Task: estimate the rev-vdW-DF2 result for solid V(C5H5)2F (molecular crystal, space group P2/c, 4 formula units per primitive cell) (remark: this method missed its lab check on differences between like compounds).
Answer: change in zero-point energy on sublimation -4.2 kJ/mol

Task: estimate the ωB97X-D3(BJ) result for gaseous SiBr2I2.
Answer: dipole moment 0.43 D

Task: estimate the result of a mean-field microkinetic model on r2SCAN+rVV10//rev-vdW-DF2 (worse than guessing on published processes) for thermal ALD of Cu on Cu(111) from Cu(P(CH3)3)(acac), then O2, then H2 (doses: 10 Pa for 2 s then 100 Pa for 10 s then 100 Pa for 10 s, with 5 s purges, acac: acetylacetonate) (remark: this model missed its lab check; the model has no sink for the precursor's carbon, so any that stays limits growth; saturation is unsure, as dense layers rebuild the surface; unlimited, CVD-like growth from an endless supply of gas, with solid C favoured).
Answer: net Cu growth per cycle (100 °C) 140 atoms/nm², net Cu growth per cycle (200 °C) 58000 atoms/nm², net Cu growth per cycle (300 °C) 3300 atoms/nm² and net Cu growth per cycle (400 °C) 270 atoms/nm²

Q: What does PBEsol on HSE06 geometries give for the Si_Hf–N_O center in hafnon (HfO4Si) (charge 0, spin 1/2, about Cs symmetry, nucleus: O with 1 Si at 1.63 Å and 2 Hf at 2.12 to 2.28 Å, 2.92 Å from the atom with the most spin, mean of 2 alike)?
A: The isotropic ¹⁷O hyperfine coupling a is -0.33 MHz, the axial ¹⁷O hyperfine coupling b (A∥ = a + 2b) is -2.49 MHz, the quadrupole coupling eQVzz/h of ¹⁷O is -2.77 MHz and the net spin on the atom (in its Voronoi cell) is 0.013 electrons.

Q: What does PBEsol on rescaled r2SCAN geometries give for interstitial S in IrSi in Pnma (most stable site, S next to 1 Si and 3 Ir, host Si displaced off the lattice sites, S taken from S2 gas) (remark: not checked against measurements)?
A: The solution energy (without zero-point energy) is 2.08 eV and the solution energy (with zero-point energy from r2SCAN) is 2.14 eV.

Q: What does LAK with a full core hole on r2SCAN geometries give for an O atom (neighbours Ga at 2.01 Å (which has 5 O), Ga at 2.03 Å (5 O), In at 2.10 Å (5 O), In at 2.39 Å (6 O)) in amorphous 2:3:1 indium-gallium-zinc oxide (no defects, quench #8, broadening = 1 eV, energy calibrated to expt. ZnO peak) (remark: such values missed their lab check; a learned potential made the glass)?
A: The onset of the O K-edge absorption (where the cross-section reaches 0.25 Mb) is 531.99 eV, the centroid of the O K-edge absorption (over 528 to 548 eV) is 538.37 eV, the peak energy of the O K-edge absorption (1st of 4 peaks) is 534.1 eV, the peak energy of the O K-edge absorption (2nd of 4 peaks) is 536.6 eV, the peak energy of the O K-edge absorption (3rd of 4 peaks) is 540.1 eV and the peak energy of the O K-edge absorption (4th of 4 peaks) is 545.8 eV.

Q: What does r2SCAN+rVV10 on rev-vdW-DF2 geometries give for an ordered monolayer of the carboxylic acid C13H23F3O2 (R-COOH → RCOO* + ½ H2, R = 12,12,12-trifluorododecyl) on bare NiAl(110) (2.89 molecules per nm², 1 per cell) (remark: this kind of calculation missed its lab check; such changes were mostly too negative)?
A: The change in work function on coating is -1.19 eV.

Task: estimate the r²SCAN result for vacancy-mediated Rh diffusion in AlRu in Pm-3m (Al-site substitutional–vacancy pair, vacancy also on the Al site) (remark: this method missed its lab check; a lower, disordered structure isn't counted; an upper bound; the vacancy wasn't relaxed in its final electronic state).
Answer: activation energy of diffusion at a fixed vacancy concentration 2.97 eV

Q: What does HSE06 at r2SCAN's lattice give for the O_i–Si_Hf center in ordered Hf0.5Zr0.5O2 in Pc (polar orthorhombic phase, Hf and Zr in alternate (001) planes, charge -2, at a 3-fold site of O, C1 symmetry, local vibrational mode: the 2nd highest of 3 found about its light atoms, mainly a stretch of O-Si) (remark: its lab check passed, but had no case like this; may lie within the host's longitudinal optical band)?
A: The harmonic wavenumber is 839 cm-1.

Q: What does RPBE on rescaled r2SCAN geometries give for a free-standing (111) slab, 1.18 nm thick, of Mo in Im-3m (13-atomic-layer slab, ordered H adsorption on the top side at a coverage of 5.8 × 10¹⁴ atoms/cm²) (remark: not checked against measurements)?
A: The adsorption energy per H atom (against ½ H2, negative if bound, without zero-point energy) is -0.48 eV.

Q: What does r2SCAN+rVV10//rev-vdW-DF2 give for splitting of Co(PF3)3* into co-products Co(PF3)2* and PF3* on the (0001) face of cobalt (remark: this method puts whole depositions too far uphill; a bond is so stretched that an adsorbate may be little more than its pieces; a ligand is bound by another atom than usual; its magnetic state may differ from rev-vdW-DF2's)?
A: The reaction energy (each species adsorbed separately) is -0.03 eV.

Q: What does LAK on r2SCAN geometries give for a Ga atom (bonded to 4 O; 2.95 Å from the defect) at an O vacancy holding two H (charge +2; as one H on metal and a hydroxyl; the missing O was bonded to 2 Ga and 1 Zn; nearest metals Ga at 1.6 Å, Zn at 2.7 Å, Ga at 2.8 Å, Ga at 2.8 Å and Ga at 3.1 Å) in amorphous 1:2:1 indium-gallium-zinc oxide (remark: such values missed their lab check; a learned potential made the glass)?
A: The quadrupole coupling C_Q of ⁷¹Ga is 11.2 MHz.

Task: estimate the PBEsol on HSE06 geometries result for the Mg_Si–Hf_Si center in β-N4Si3 (charge -1, spin 1/2, about Cs symmetry, nucleus: N with 3 Si at 1.72 to 1.74 Å, 2.73 Å from the atom with the most spin, mean of 2 alike).
Answer: isotropic ¹⁴N hyperfine coupling a 1.06 MHz, axial ¹⁴N hyperfine coupling b (A∥ = a + 2b) 1.39 MHz, quadrupole coupling eQVzz/h of ¹⁴N -2.11 MHz and net spin on the atom (in its Voronoi cell) 0.023 electrons

Q: What does r2SCAN ΔSCF give for a Ga atom (neighbours O at 1.86, 1.91, 2.10 and 2.22 Å; H at 1.55 Å; nearest metal Ga at 2.90 Å; 1.55 Å from the defect) at an O vacancy holding two H (charge +2; as one H on metal and a hydroxyl; the missing O was bonded to 2 In and 1 Ga; nearest metals Ga at 1.9 Å, In at 2.7 Å, Ga at 3.0 Å, Ga at 3.2 Å and In at 3.4 Å) in amorphous indium gallium oxide with an atomic In:Ga ratio of 1:2 (remark: not checked against measurements; a learned potential made the glass; without the cell's charged background, about 0.2 eV higher per unit of positive charge)?
A: The core-level Ga 2p binding-energy shift (relative to its element's mean in the defect-free film) is 0.16 eV.

Q: What does r2SCAN+rVV10 give for the reaction PH3(g) → PH2* + H* (dissociative adsorption; PH2 goes to the Ga atom and H to the As atom) at two bonded surface atoms (bare Ga and bare As) on GaAs (110) (clean surface, in-plane strain −3.0%) (1.27 nm² surface cell) (remark: not checked against measurements)?
A: The adsorption energy before reaction (negative if bound) is -0.80 eV and the reaction energy (from the separated reactants to the product) is -0.46 eV.

Q: What does r2SCAN+rVV10 give for the reaction O-SiH2(NEt2)* + N2H4 → O-SiH2(NHNH2)* + HNEt2 (co-reactant's ligand exchange; following O-H* + SiH2(NEt2)2 → O-SiH2(NEt2)* + HNEt2; the grafted Si is bonded to one O of the surface) on α-cristobalite SiO2(101) with a single-silanol density of 4.9 nm⁻² (1.63 nm² supercell)?
A: The highest occupied level of the slab (before the step, relative to vacuum) is -6.24 eV, the lowest unoccupied level of the slab (before the step, relative to vacuum) is -1.05 eV, the highest occupied level of the slab (after the step, with any gaseous product gone, relative to vacuum) is -7.02 eV and the lowest unoccupied level of the slab (after the step, with any gaseous product gone, relative to vacuum) is -0.93 eV.

Q: What does B2GP-PLYP-D3(BJ)//ωB97X-D3(BJ) give for gaseous Sn(OEt)4 (name: tetraethoxotin) (remark: not checked against measurements)?
A: The vertical ionization energy is 9.91 eV, the adiabatic ionization energy (the cation is rearranged) is 8.34 eV, the adiabatic electron affinity is 1.08 eV and the anion vertical detachment energy is 2.55 eV.

Task: estimate the binary-encounter-Bethe (BEB) theory on G0W0 levels//ωB97X-D3(BJ) result for gaseous InF(NH2)2 (name: diamidofluoroindium) (remark: not checked against measurements).
Answer: electron-impact ionization rate coefficient (Maxwellian electrons, kT = 2 eV) 2.2e-16 m³/s, electron-impact ionization rate coefficient (Maxwellian electrons, kT = 3 eV) 1.9e-15 m³/s, electron-impact ionization rate coefficient (Maxwellian electrons, kT = 5 eV) 1.2e-14 m³/s and electron-impact ionization rate coefficient (Maxwellian electrons, kT = 10 eV) 6.7e-14 m³/s

Task: estimate the ωB97X-D3(BJ) result for the vapor-phase conversion of BCl(CH2CH3)2 and Zn(C2H5)2 into B(CH2CH3)3 and Zn(C2H5)Cl by exchange of ligands.
Answer: B-C distance (new bond in the first product) 1.58 Å, B-C Mayer bond order (new bond in the first product) 1.12, Hirshfeld charge on the B in the first product 0.19 e, Zn-Cl distance (new bond in the second product) 2.11 Å, Zn-Cl Mayer bond order (new bond in the second product) 1.02 and Hirshfeld charge on the Zn in the second product 0.50 e

Task: estimate the r²SCAN result for an O atom (bonded to 3 In and 1 Zn at 1.98 to 2.18 Å) in amorphous indium zinc oxide with an atomic In:Zn ratio of 1:2 (defect-free quenched configuration #3) (remark: such values missed their lab check; a learned potential made the glass).
Answer: quadrupole coupling C_Q of ¹⁷O -1.85 MHz and field-gradient asymmetry η 0.57

Q: What does HSE06 give for an O vacancy near the interface of monoclinic ZrO2(001) on amorphous SiO2 (5.9 Å into the monoclinic ZrO2 from interface 2, at a site bonded to 3 Zr, Fermi level at the VBM of monoclinic ZrO2, against O2 molecules) (remark: one site in one model; not checked against measurements)?
A: The formation energy (charge +2) is -1.72 eV, the formation energy (charge +1) is 2.06 eV, the formation energy (charge 0) is 6.22 eV, the formation energy (charge -1) is 11.28 eV and the formation energy (charge -2) is 16.49 eV.

Task: estimate the HSE06 on r2SCAN+rVV10 geometries result for layered hexagonal (held flat) GaN with In on 8.33% of the cation sites (clamped to the wurtzite phase's (0001) plane at +3% biaxial strain, one quasi-random Ga44In4N48 cell) (remark: this method missed its lab check).
Answer: theoretical band gap (counting any defect levels) 2.61 eV

Task: estimate the r2SCAN on HSE06 geometries result for the N_i–Mn_Ga center in wurtzite GaN in P63mc (charge -1, spin 2, about Cs symmetry, nucleus: Ga with 4 N at 1.92 to 1.96 Å, 3.07 Å from the atom with the most spin, mean of 2 alike).
Answer: quadrupole coupling eQVzz/h of ⁶⁹Ga -10.2 MHz and net spin on the atom (in its Voronoi cell) 0.007 electrons

Q: What does B3LYP-D4/C-PCM give for the third intermediate in the aqueous cleavage of the Si-O bond of SiH(OSiH3)2-OSiH3 (a cluster model of hydrogen silsesquioxane) by HF2⁻ (3 further explicit waters, etchant at 1 mol/L, associative path; at this point: adduct)?
A: The Si-O distance (bond to the leaving group) is 1.949 Å, the Si-F distance (new bond) is 1.700 Å and the angle between the new bond and the bond to the leaving group is 176 degrees.